Compound; Symmetry; Functional; Result
Ce1 O16 Th1 Ti6; Cm; HSE06; calculated smallest valence-to-conduction band separation at the same k-point 3.16 eV
RuTeS; Pbca; r²SCAN; calculated smallest valence-to-conduction band separation at the same k-point 0.81 eV
C11 In1 K19 N22 Sn1; P1; HSE06; "calculated smallest valence-to-conduction band separation at the same k-point 3.70 eV; calculated E_gap with SO coupling 3.64 eV"
Hf2 N4 Th1; Pnma; HSE06; "calculated smallest valence-to-conduction band separation at the same k-point 1.03 eV; calculated E_gap with SO coupling 1.02 eV"
I4 In4 Mg1 Pb1 Te4; P3m1; r²SCAN+rVV10; calculated smallest valence-to-conduction band separation at the same k-point 1.30 eV
Ag2CdGeTeSe3; Cm; HSE06; "calculated smallest valence-to-conduction band separation at the same k-point 0.70 eV; calculated E_gap with SO coupling 0.62 eV"
Na5 S8 Sb1 W1; P-4; HSE06; calculated smallest valence-to-conduction band separation at the same k-point 2.89 eV
Al2 In1 P3; Cmc2_1; HSE06; "calculated smallest valence-to-conduction band separation at the same k-point 2.74 eV; calculated E_gap with SO coupling 2.51 eV"
antifluorite Rb2Se; Fm-3m; HSE06; "calculated smallest valence-to-conduction band separation at the same k-point 3.06 eV; calculated E_gap with SO coupling 2.64 eV"
Ag1 Cl4 Ga1; P-42c; HSE06; "calculated smallest valence-to-conduction band separation at the same k-point 4.78 eV; crystallographic density Dx 2.69 g/cm3; signed distance to the hull of all other phases (positive above) -53 meV per atom"
O4 Sc1 Y1; Cm; HSE06; calculated smallest valence-to-conduction band separation at the same k-point 5.60 eV
Mg2Zn2Ti3O10; C2/c; HSE06; "calculated smallest valence-to-conduction band separation at the same k-point 4.56 eV; crystallographic density Dx 4.31 g/cm3; signed distance to the hull of all other phases (positive above) 31 meV per atom"
Mg1 N2 O2 P1 Y1; Pnma; HSE06; "calculated smallest valence-to-conduction band separation at the same k-point 4.53 eV; calculated E_gap with SO coupling 4.53 eV"
Ge1 Na2 S4 Si1; Pmn2_1; HSE06; "calculated smallest valence-to-conduction band separation at the same k-point 3.16 eV; calculated E_gap with SO coupling 2.98 eV; crystallographic density Dx 2.36 g/cm3; signed distance to the hull of all other phases (positive above) 61 meV per atom"
Ca2 S1 Se1; R3m; HSE06; "calculated smallest valence-to-conduction band separation at the same k-point 3.70 eV; calculated E_gap with SO coupling 2.70 eV"
Ac1 Ga1 O3; R-3c; HSE06; "calculated smallest valence-to-conduction band separation at the same k-point 5.04 eV; calculated E_gap with SO coupling 4.89 eV; crystallographic density Dx 9.35 g/cm3; signed distance to the hull of all other phases (positive above) -10 meV per atom"